DFT results

crystal	case	method	remark	Al-Cl separation at the saddle point (bond formed in the reaction) [Å]	Cl···Cl separation in the transition state, a bond that is broken [Å]	lower bound on ν‡, the imaginary frequency at the saddle point [cm-1]
clean AlN(10$\bar{1}$0) surface	etch step *AlCl2 + Cl2(g) → *AlCl2-Cl + Cl (on 1 Al and 1 N), where Cl is shared with Al (Cl2 splitting its Cl-Cl bond; once the site has reacted with 2 Cl2), 0.93 nm² cell	r2SCAN+rVV10	the saddle covers only a later part of the step	2.69	4.53	32